r²SCAN+D4 gives INNb (P4/nmm) a computed E_gap of 0.0 eV.
DFT (r2SCAN) predicts that FeMn2RbS4 (P2) has a computed E_gap of 1.1 eV.
r²SCAN+rVV10 predicts that ordered BaTe0.5Se1.5 (P1) has a volume per atom of 35 Å³ per atom.
DFT (r2SCAN) predicts that antiperovskite InNTi3 has a volume per atom of 15 Å³ per atom.